{"formula": "second intermediate formed during Si–N scission of Si(NH2)3-NH2 (Si3N4 cluster model) by aqueous NH3", "case": "3 further explicit waters, etchant at 1 mol/L, associative path; at this point: adduct", "xc": "ωB97M-V/SMD//B3LYP-D4", "bond order (Wiberg) of the Si–N linkage to the departing fragment": 0.47, "IAO partial charge of the central Si [e]": 1.68, "net atomic charge of the leaving N from IAO population analysis [e]": -0.78}
{"formula": "first intermediate along the Si–N bond-breaking pathway for Si(NH2)3-NH2 (SiN_x cluster model) + HF in water", "case": "1 further explicit water, etchant at 1 mol/L, associative path; at this point: adduct", "xc": "ωB97M-V/SMD//B3LYP-D4", "bond order (Wiberg) of the Si–N linkage to the departing fragment": 0.70, "IAO partial charge of the central Si [e]": 1.77, "net atomic charge of the leaving N from IAO population analysis [e]": -1.01, "Wiberg bond order of the new Si–F bond": 0.48}
{"formula": "transition state 2 in the aqueous-phase scission of the Si-N bond of Si(CH3)2(NH2)-NHSiH3, a cluster model of SiCN, by the OH⁻ anion accompanied by N(CH3)4⁺", "case": "3 further explicit waters, etchant at 1 mol/L, its parts already together, associative path; at this point: Si-N breaks and H transfer", "xc": "ωB97M-V/SMD//B3LYP-D4", "bond order (Wiberg) of the Si–N linkage to the departing fragment": 0.37, "IAO partial charge of the central Si [e]": 1.59, "net atomic charge of the leaving N from IAO population analysis [e]": -1.07}
{"formula": "second intermediate in the aqueous cleavage of the Si-N bond of Si(NH2)F2-NHSiH3 (a cluster model of silicon nitride) by HO2⁻ (keeping its O-O bond)", "case": "3 further explicit waters, etchant at 1 mol/L, associative path; at this point: adduct", "xc": "ωB97M-V/SMD//B3LYP-D4", "bond order (Wiberg) of the Si–N linkage to the departing fragment": 0.74, "IAO partial charge of the central Si [e]": 1.89, "net atomic charge of the leaving N from IAO population analysis [e]": -1.19, "Wiberg bond order of the new Si–O bond": 0.73}
{"formula": "the third transition state in the aqueous cleavage of the Si-N bond of SiF3-NHSi(CH3)3 (a cluster model of SiCN) by water", "case": "3 further explicit waters, in pure water, associative path; at this point: H transfer", "xc": "ωB97M-V/SMD//B3LYP-D4", "bond order (Wiberg) of the Si–N linkage to the departing fragment": 0.66, "IAO partial charge of the central Si [e]": 1.96, "net atomic charge of the leaving N from IAO population analysis [e]": -1.10}
{"formula": "fourth intermediate in the aqueous cleavage of the Si-N bond of SiF2-NH in the ring SiF2NH(SiH2NH)3 (a cluster model of silicon nitride) by HF2⁻", "case": "3 further explicit waters, etchant at 1 mol/L, associative path; at this point: adduct", "xc": "ωB97M-V/SMD//B3LYP-D4", "bond order (Wiberg) of the Si–N linkage to the departing fragment": 0.44, "IAO partial charge of the central Si [e]": 1.88, "net atomic charge of the leaving N from IAO population analysis [e]": -0.95, "Wiberg bond order of the new Si–O bond": 0.44}
{"formula": "the fifth transition state in the aqueous cleavage of the Si-N bond of Si(NHSiH3)(NH2)2-NHSiH3 (a cluster model of silicon nitride) by two HF", "case": "3 further explicit waters, etchant at 1 mol/L, its parts already together, associative path; at this point: H transfer", "xc": "ωB97M-V/SMD//B3LYP-D4", "bond order (Wiberg) of the Si–N linkage to the departing fragment": 0.45, "IAO partial charge of the central Si [e]": 1.80, "net atomic charge of the leaving N from IAO population analysis [e]": -0.92}
{"formula": "second intermediate in the aqueous cleavage of the Si-N bond of Si(NHSiH3)(NH2)2-NHSiH3 (a cluster model of silicon nitride) by two HF", "case": "3 further explicit waters, etchant at 1 mol/L, its parts already together, associative path; at this point: adduct", "xc": "ωB97M-V/SMD//B3LYP-D4", "bond order (Wiberg) of the Si–N linkage to the departing fragment": 0.80, "IAO partial charge of the central Si [e]": 1.78, "net atomic charge of the leaving N from IAO population analysis [e]": -1.17, "Wiberg bond order of the new Si–F bond": 0.46}
{"formula": "third transition state in the aqueous cleavage of the Si-N bond of Si(CH3)(NH2)2-NHSiH3 (a cluster model of SiCN) by HF with HCl", "case": "3 further explicit waters, etchant at 1 mol/L, its parts already together, associative path; at this point: H transfer", "xc": "ωB97M-V/SMD//B3LYP-D4", "bond order (Wiberg) of the Si–N linkage to the departing fragment": 0.65, "IAO partial charge of the central Si [e]": 1.71, "net atomic charge of the leaving N from IAO population analysis [e]": -1.08}
{"formula": "fifth intermediate in the aqueous cleavage of the Si-N bond of Si(NH2)2(OH)-NHSiH3 (a cluster model of silicon nitride) by H3PO4", "case": "6 further explicit waters, etchant at 1 mol/L, associative path; at this point: adduct", "xc": "ωB97M-V/SMD//B3LYP-D4", "bond order (Wiberg) of the Si–N linkage to the departing fragment": 0.46, "IAO partial charge of the central Si [e]": 1.76, "net atomic charge of the leaving N from IAO population analysis [e]": -0.94}
{"formula": "TS2 of Si-N scission by HF(aq) (silicon nitride modeled as the cluster Si(OH)3-NH2)", "case": "6 further explicit waters, etchant at 1 mol/L, associative path; at this point: Si-N breaks and H transfer", "xc": "ωB97M-V/SMD//B3LYP-D4", "bond order (Wiberg) of the Si–N linkage to the departing fragment": 0.18, "IAO partial charge of the central Si [e]": 1.95, "net atomic charge of the leaving N from IAO population analysis [e]": -0.82}
{"formula": "TS1 of aqueous Si-N bond scission by acid hydrolysis with H3O⁺ in the SiN cluster model SiF3-N(SiH3)2", "case": "1 further explicit water, etchant at 1 mol/L, associative path; at this point: Si-O forms", "xc": "ωB97M-V/SMD//B3LYP-D4", "bond order (Wiberg) of the Si–N linkage to the departing fragment": 0.82, "IAO partial charge of the central Si [e]": 2.02, "net atomic charge of the leaving N from IAO population analysis [e]": -1.35, "Wiberg index for the partially formed Si-O bond": 0.18}
{"formula": "fourth intermediate in the aqueous cleavage of the Si-N bond of Si(NHSiH3)(NH2)2-NHSiH3 (a cluster model of silicon nitride) by H2F3⁻", "case": "3 further explicit waters, etchant at 1 mol/L, associative path; at this point: adduct", "xc": "ωB97M-V/SMD//B3LYP-D4", "bond order (Wiberg) of the Si–N linkage to the departing fragment": 0.50, "IAO partial charge of the central Si [e]": 1.80, "net atomic charge of the leaving N from IAO population analysis [e]": -0.98}
{"formula": "third transition state in the aqueous cleavage of the Si-N bond of Si(NHSiH3)2(NH2)-NHSiH3 (a cluster model of silicon nitride) by F⁻ with NH4⁺", "case": "3 further explicit waters, etchant at 1 mol/L, its parts already together, associative path; at this point: H transfer", "xc": "ωB97M-V/SMD//B3LYP-D4", "bond order (Wiberg) of the Si–N linkage to the departing fragment": 0.52, "IAO partial charge of the central Si [e]": 1.72, "net atomic charge of the leaving N from IAO population analysis [e]": -1.06}
{"formula": "first TS of Si-N bond scission by the H2PO4⁻ ion in aqueous solution (Si(NHSiH3)F2-NHSiH3 cluster model of silicon nitride)", "case": "3 further explicit waters, etchant at 1 mol/L, associative path; at this point: Si-O forms", "xc": "ωB97M-V/SMD//B3LYP-D4", "bond order (Wiberg) of the Si–N linkage to the departing fragment": 0.73, "IAO partial charge of the central Si [e]": 1.92, "net atomic charge of the leaving N from IAO population analysis [e]": -1.18, "Wiberg index for the partially formed Si-O bond": 0.16}
{"formula": "third transition state in the aqueous cleavage of the Si-N bond of Si(NHSiH3)(NH2)2-NHSiH3 (a cluster model of silicon nitride) by HF with HCl", "case": "3 further explicit waters, etchant at 1 mol/L, its parts already together, associative path; at this point: 2 H transfers", "xc": "ωB97M-V/SMD//B3LYP-D4", "bond order (Wiberg) of the Si–N linkage to the departing fragment": 0.55, "IAO partial charge of the central Si [e]": 1.75, "net atomic charge of the leaving N from IAO population analysis [e]": -1.05}